## trigonal GaIn2N3 (space group P-3m1), under 5 GPa pressure
PBEsol results
remark: without LO-TO splitting
highest optical phonon frequency at Γ: 579 cm⁻¹